Calculated properties

I6 Ti1 V1 (space group P-31m)
functional: PBE+D3(BJ)
magnetic moment: 0.32 μB per atom

As1 Mn1 (space group P63/mmc), initial structure: wurtzite
functional: MS2
remark: not the ground state
magnetic moment: 1.87 μB per atom
measured: saturation moment per atom 1.7 μB (NiAs type, extrapolated to 0 K, magnetization)

Mn2 P2 S3 Se3 (space group Cm)
functional: LDA+U
magnetic moment: 0.00 μB per atom

Mn5 Na4 O12 (space group P-3)
functional: PBE+U
magnetic moment: 0.71 μB per atom

Cu2 Fe1 Ni1 O4 (space group P2/c)
functional: r²SCAN
magnetic moment: 0.75 μB per atom

VNbO2Se2 (space group Cmmm)
functional: GGA-PBEsol
magnetic moment: 0.00 μB per atom

Ba2 Mn1 O6 V1 (space group Pmm2)
functional: GGA-PBE
magnetic moment: 0.36 μB per atom

MoVTe4 (space group P-6m2)
functional: HSE
magnetic moment: 0.17 μB per atom

Co1 Fe2 Pt1 (space group Pmmm)
functional: GGA-PBEsol
magnetic moment: 1.85 μB per atom

La2MnAlSe6 (space group P4/mmm)
functional: GGA-PBEsol
magnetic moment: 0.38 μB per atom

Au1 Fe1 Pt2 (space group P4/mmm)
functional: GGA-PBEsol
remark: not the ground state
magnetic moment: 0.99 μB per atom

H4MnO2BrCl (space group Cm)
functional: HSE
magnetic moment: 0.56 μB per atom

Bi1 Ca1 Cr1 Se6 Sr1 (space group F-43m)
functional: GGA-PBE
magnetic moment: 0.25 μB per atom

CoNiO4, sheet, +2% uniaxial strain along a shortest lattice vector
functional: PW91
magnetic moment: 0.17 μB per atom

NiVO3F (space group P21/m)
functional: r²SCAN
magnetic moment: 0.00 μB per atom

Cl2 Ni1 (space group R-3m), in the unit cell of NiBr2
functional: rev-vdW-DF2
magnetic moment: 0.67 μB per atom